| crystal | symmetry | case | functional | formation enthalpy [eV/atom] |
|---|---|---|---|---|
| Cu4O3Sr | No. 51 | - | r2SCAN | -1.1 |
| AsCu3MnRu | No. 26 | - | r2SCAN | -0.1 |
| COTeTh2 | No. 119 | - | r2SCAN+rVV10 | -2.0 |
| Cu2IrO5Sr2 | No. 64 | - | r2SCAN | -1.6 |
| CHf6Zr2 | No. 164 | - | r2SCAN | -0.2 |
| Ga2O4SnV | No. 1 | - | r2SCAN+U+rVV10 | -1.9 |
| Zn2MoO5 | P212121 | - | r2SCAN | -1.9 |
| AcAs5W2 | No. 2 | no spin | r2SCAN+rVV10 | -0.5 |
| Sr2Ga2Te5 | R-3m | - | r2SCAN | -1.0 |
| Se4WZr | No. 149 | - | r2SCAN+rVV10 | -1.1 |
| MoN6W2 | No. 63 | - | r2SCAN | -0.4 |
| GeMoSe5 | P1 | no spin | r2SCAN+rVV10 | -0.4 |
| As2CaSe4 | No. 14 | - | r2SCAN | -0.7 |
| Bi3O2S3 | I4/mmm | - | r2SCAN+D4 | -0.8 |
| TaReB4 | Pmma | - | r2SCAN | -0.4 |
| O7ScVW | No. 2 | - | r2SCAN+rVV10 | -2.8 |